Computed values

* a-Al2O3 slab with 7.2 surface OH per nm², reaction [C2H3O2]* + Ru(tmm)(CO)3 → [C2H3O2]Ru(tmm)(CO)2* + CO (Ru(tmm)(CO)3 = tricarbonyl(trimethylenemethane)ruthenium) at a full inhibitor layer of acetic acid (bound by AcOH + OH* → C2H3O2* + H2O; 5.4 per nm²), surface cell area 1.11 nm²: HSE06-D3(BJ)//r2SCAN+rVV10 (remark: not checked against measurements; one patch of a glass that a learned potential made; the reference layer relaxed to a lower form; the slab has a lower form) reaction energy (from the separated reactants to the adsorbed products) 0.63 eV, reaction energy (from the separated reactants to the separated products) 0.79 eV
* gas-phase reaction CH3NHCN → CH2NCN + H2: PBE0-D3(BJ) (remark: not checked against measurements) reaction enthalpy at 298 K 139.9 kJ/mol, reaction entropy at 298 K and 1 bar 107 J/(mol K)
* hydrogenated amorphous silicon nitride (SiN:H) with 20% H (modelled as Si44N62H26), one CH4 molecule, at one cell's bottleneck, in a ring of 6 Si and 6 N atoms, centred 0.89 Å from the nearest atom of the undisturbed glass, closest contact H to N 1.86 Å: transition-state theory on r2SCAN+rVV10 (remark: not checked against measurements; the glass is a bond-switching model; uncertain by an order of magnitude or more; a real film may be far more permeable) log10 of the permeability in mol/(m s Pa) (that cell's, dilute gas, 25 °C) -94.1, log10 of the permeability in mol/(m s Pa) (that cell's, dilute gas, 200 °C) -65.1, log10 of the permeability in mol/(m s Pa) (that cell's, dilute gas, 400 °C) -50.3
* the transition state of the gas-phase abstraction ZnCl2 + H → ZnCl + HCl, doublet path: ωB97X-D3(BJ) magnitude of the imaginary frequency 706 cm-1, Zn-H distance (additional bond between the two reactants) 1.72 Å, Zn-H Mayer bond order (additional bond between the two reactants) 0.50, total Hirshfeld charge on the first reactant's atoms -0.01 e, net spin population on the first reactant's atoms 0.85
* amorphous In-Ga-Zn-O (In:Ga:Zn = 10:1:1), In atom (with a share of the trapped electrons; neighbours O at 2.07, 2.13 and 2.13 Å; H at 2.34 Å; nearest metal In at 2.97 Å; 1.66 Å from the defect) at an O vacancy holding one H (charge -1; as H on metal; the missing O was bonded to 3 In and 1 Zn; nearest metals In at 1.7 Å, In at 2.0 Å, In at 2.3 Å, In at 3.5 Å and In at 3.9 Å): r2SCAN (remark: not checked against measurements; a learned potential made the glass; it may ionize in a larger cell; metals trap two of the electrons, and in HSE06 such forms are almost never as stable as charge +1; without the cell's charged background, about 0.2 eV higher per unit of positive charge; with the core hole its sign may differ) initial-state In 1s binding-energy shift (relative to its element's mean in the defect-free film) 0.54 eV, initial-state In 1s binding-energy shift (relative to the same atom without the defect) 0.49 eV
* diamond cubic silicon, substitutional Al complexed with Fe at an interstitial site (Al_Si–Fe_i), charge 0, spin 3/2, about Cs symmetry, nucleus: Si with 4 Si at 2.32 to 2.39 Å and 1 Fe at 2.50 Å, 2.5 Å from the atom with the most spin: HSE06 (remark: the isotropic part lacks core polarization) isotropic ²⁹Si hyperfine coupling a 5.71 MHz, axial ²⁹Si hyperfine coupling b (A∥ = a + 2b) 0.81 MHz
* a shorted capacitor of tetragonal (P4mm) PbZr0.5Ti0.5O3 (001) between SrO-ended SrMoO3(001) electrodes, 17 cation planes thick, ending in (Zr,Ti)O2, ordered alloy, cubic perovskite SrMoO3 strained to fit the film, abrupt single-domain model: TASK on r2SCAN+rVV10 geometries (remark: the same calculation in HSE06 missed its lab check; carriers spilled into the film in r2SCAN+rVV10, so barriers and fields reflect a pinned band edge, not the interface) electron barrier (interface that the polarization points away from) 1.61 eV, electron barrier (interface that the polarization points toward) -0.56 eV, hole barrier (interface that the polarization points away from) 1.83 eV, hole barrier (interface that the polarization points toward) 4.00 eV
* tetragonal (P42/nmc) ZrO2 with Al on 3.12% of the cation sites and F on 1.56% of the anion sites, stress-free, one quasi-random Zr31AlO63F cell: HSE06 on r2SCAN+rVV10 geometries (remark: not checked against measurements) highest filled level relative to the polar Pca21 phase's (aligned at the anions) -0.14 eV, lowest empty level relative to the polar Pca21 phase's (aligned at the anions) 0.02 eV
* amorphous InGaZnO4 of low density (4.75 g/cm³), In atom (bonded to 6 O at 2.09 to 2.48 Å), defect-free, quenched sample 2: r2SCAN with semicore states (remark: such values missed their lab check, which had only other elements; a learned potential made the glass) quadrupole coupling C_Q of ¹¹⁵In -221 MHz
* monoclinic (P21/c) Hf0.5Zr0.5O2 with Gd on 12.5% of the cation sites and compensating vacancies on 3.12% of the O sites, clamped to the polar phase's (001) plane at 0% biaxial strain, in its own lowest orientation, one quasi-random Hf14Zr14Gd4O62 cell: r2SCAN+rVV10 (remark: not checked against measurements) shortest edge of the pseudocubic cell 5.087 Å, middle edge of the pseudocubic cell 5.267 Å, longest edge of the pseudocubic cell 5.315 Å
* SiH3F(ads) → SiH3(ads) + F(ads) on the Mo(321) surface: optB88-vdW//rev-vdW-DF2 (remark: the same calculation in rev-vdW-DF2 missed its lab check; it probably has a faster way to split; only an estimate, as no saddle converged) activation barrier from the adsorbed reactant 0.61 eV, energy of the transition state relative to the gas-phase reactant -1.52 eV
* gaseous AcOEt, name: ethyl acetate: ωB97X-D3(BJ) shortest C-H bond length 1.096 Å, longest C-H bond length 1.101 Å, shortest C-C bond length 1.508 Å, longest C-C bond length 1.514 Å, shortest C-O bond length 1.207 Å, longest C-O bond length 1.441 Å
* scission of the Si-N bond of Si(NHSiH3)(OH)2-NHSiH3 (a Si3N4 model cluster) by HF2⁻ in aqueous solution, microsolvated by 3 extra waters, 1 mol/L etchant, associative route, not the most favorable path found: r2SCAN-D4/SMD//B3LYP-D4 (remark: this method missed its lab check; ωB97M-V's Si-N barriers are far below those from measured etch rates) Gibbs energy barrier at 25 °C (largest rise from the reactants or any minimum reached first) 45.4 kJ/mol
* alpha-tungsten, substitutional Ti (TiW): PBEsol (remark: this method missed its lab check) isotropic principal value of the elastic dipole (positive if it expands the crystal) -1.3 eV
* gas-phase reaction between PtF6 and atomic H yielding PtF5 and HF by abstraction: PBE0-D3(BJ)//ωB97X-D3(BJ) (remark: the same calculation in ωB97M-V missed its lab check on transition metals' reaction enthalpies; strong spin-orbit coupling is left out) reaction enthalpy at 298 K -350.0 kJ/mol
* gas-phase electron-impact dissociative ionization InF3(C2H4) + e⁻ → C2H4⁺ + InF3 + 2e⁻: ωB97M-V//ωB97X-D3(BJ) (remark: not checked against measurements) thermochemical threshold energy at 0 K 11.01 eV
* the reaction CN* → C* + N* on Al-terminated Al3Ti(110): rev-vdW-DF2 C-N distance in the transition state (breaking bond) 2.02 Å, magnitude of the transition state's imaginary frequency (rigid slab) 359 cm-1, net Bader charge on the adsorbate in the transition state -3.56 e, zero-point correction to the forward barrier -0.04 eV
* h-BN-like GaN with 8.33% B substitution on the cation sublattice, layers constrained to be planar, film constrained in plane to the (0001) net of the wurtzite phase, equibiaxial strain -1%, alloy modeled by one Ga44B4N48 SQS: r2SCAN+rVV10 effective coordination number of Ga 3.2, mean bond length of Ga 1.845 Å, effective coordination number of B 3.0, mean bond length of B 1.470 Å, effective coordination number of N 2.7, mean bond length of N 1.755 Å
* TaH2F + F channel of gas-phase TaH2F2 dissociation: r2SCAN-D4//ωB97X-D3(BJ) (remark: not checked against measurements) bond dissociation energy at 0 K 6.70 eV
* a C dangling bond (backed by three Si) near the interface of nitrided SiO2 on 4H-SiC(11-20), 0.8 Å into the 4H-SiC from interface 1: HISS (remark: one site in one model; the same calculation in HSE06 failed its lab check) transition level above valence band of 4H-SiC (0/-1) 2.06 eV
* hydroxylated monoclinic HfO2(-111), with 2.3 terminal OH and 2.3 bridging OH per nm², band of the O-H stretch of hydrogen-bonded OH bonded to two Hf (2 modes per cell) at the reacting site before the step O-H* + HfCl4 → O-HfCl3* + HCl, 1.3 nm² cell: r2SCAN+rVV10 mean length of the stretching bonds 0.997 Å, Cartesian force constant between the bond's two atoms (along the bond) 34.0 eV/Å², hydrogen-bond length from H to O 1.73 Å
* hydrolysis of Si(OH)3–OSiF3 (a cluster mimicking SiO2) at the Si–O bond promoted by H3PO4(aq), microsolvated by 3 extra waters, 1 mol/L etchant, associative route, not the most favorable path found: PBE0-D3(BJ)/SMD//B3LYP-D4 (remark: this method missed its lab check) Gibbs energy barrier at 25 °C (largest rise from the reactants or any minimum reached first) 77.6 kJ/mol
* hydroxylated monoclinic ZrO2(-111), with 4.5 bridging OH per nm², Cl atom (in Cl2HHfO; bonded to Hf, and to Zr of the surface) of the adsorbed product of the step O-HfCl3* + H2O → O-HfCl2(OH)* + HCl (earlier: HfCl4 binds at O-H and loses Cl as HCl), coverage 0.75 per nm²: r2SCAN ΔSCF on r2SCAN+rVV10 geometries (remark: not checked against measurements; the product may have lower forms) core-level Cl 2p3/2 binding-energy shift (relative to Cl bonded to Hf in gaseous HfCl4) -2.59 eV, initial-state part of the Cl 2p3/2 shift (relative to Cl bonded to Hf in gaseous HfCl4) -1.39 eV, final-state (screening) part of the Cl 2p3/2 shift (relative to Cl bonded to Hf in gaseous HfCl4) -1.20 eV
* β-silicon nitride (space group P6_3/m), Fe at an interstitial site (Fe_i), defects with charge +1 and 3 unpaired electrons, no phonon scattering by free carriers, mean over crystal directions: r2SCAN + T-matrix and Boltzmann transport (remark: this method missed its lab check on dopants that give free carriers; the defect's scattering is probably a little low; leaves out scattering by the defect's spin or reorientation; this method makes the pure crystal's conductivity far too high) lattice thermal conductivity at 300 K (1e17 defects/cm³) 204 W/(m K), lattice thermal conductivity at 300 K (1e18 defects/cm³) 201 W/(m K), lattice thermal conductivity at 300 K (1e19 defects/cm³) 186 W/(m K), lattice thermal conductivity at 300 K (1e20 defects/cm³) 145 W/(m K), lattice thermal conductivity at 300 K (1e21 defects/cm³) 64.4 W/(m K)